| formula | theory | shortest distance across the interface [Å] | interface dipole barrier [eV] |
|---|---|---|---|
| Sb(0001)/cubic La2O3(110) junction | r²SCAN+rVV10 | 1.98 | 1.84 |
| Fm-3m Al(111) on R-3m Cs2O(0001) | r²SCAN+rVV10 | 3.82 | 2.41 |
| P63/mmc Zr(0001) on I4/mcm RbN3(112) | r²SCAN+rVV10 | 2.01 | 2.61 |
| Y5Si3(0001)/hexagonal CdS(0001)A junction | r²SCAN+rVV10 | 2.67 | -1.40 |